Simulation summary

dissociation of adsorbed CH3C(C)CC(CH3)CHO into adsorbed CH3C(C)CC(CH3)CO and H on Ru(10-11); rev-vdW-DF2 (remark: not checked against measurements); reaction energy with each species adsorbed separately -0.50 eV
the reaction CHCHCHCHCHCH* → CHCHCHCHCHC* + H* on Co(0001); rev-vdW-DF2 (remark: not checked against measurements); reaction energy with each species adsorbed separately -0.04 eV
dissociation of adsorbed CH2CNHC into adsorbed CH2CNC and H on Ni(111); RPBE//rev-vdW-DF2 (remark: not checked against measurements); reaction energy with each species adsorbed separately -0.03 eV
bare Mo(110) surface, reaction Mo(CO)6 → Mo(CO)5* + CO* at a full inhibitor layer of ethanethiol (bound by EtSH → C2H5S* + ½ H2; 5.9 per nm²), less one molecule per cell,, surface cell area 1.54 nm²; r²SCAN+rVV10 (remark: not checked against measurements; the inhibitors move aside, over an unknown barrier); ΔEr for forming the adsorbed products from the non-interacting reactants -1.63 eV